DFT results

* cesium magnesium cadmium arsenide (CsMg2Cd2As3) [Pmmm]: PET-MAD-S 1.6 (machine-learned potential) volume per atom 27.3 Å³/atom
* MoPSb [Cmc21]: PBEsol volume per atom 17.5 Å³/atom